DFT-r2SCAN predicts that GaSiHSe (space group Pnma) has a theoretical density of 3.72 g/cm³ and a cohesive energy per atom of 3.40 eV/atom.
DFT-r2SCAN predicts that VZn3Ga3 (space group R-3m) has a theoretical density of 6.96 g/cm³, a decomposition energy (negative if stable) of 8 meV per atom, a cohesive energy per atom of 2.63 eV/atom and a density of states at the Fermi level of 0.25 per eV per atom.
optB86b-vdW predicts that PdO$_2$ (space group P$\bar{3}$m1, no. 164) has a theoretical density of 6.68 g/cm³ and a decomposition energy (negative if stable) of 14 meV per atom. As measured, PdO2 (rutile, P42/mnm) has a density of 7.44 g/cm³ (powder, pycnometric).
DFT-r2SCAN predicts that Tl$_2$ZrO$_3$ (space group Cmcm, no. 63) has a theoretical density of 6.59 g/cm³, a decomposition energy (negative if stable) of 54 meV per atom and a cohesive energy per atom of 5.20 eV/atom.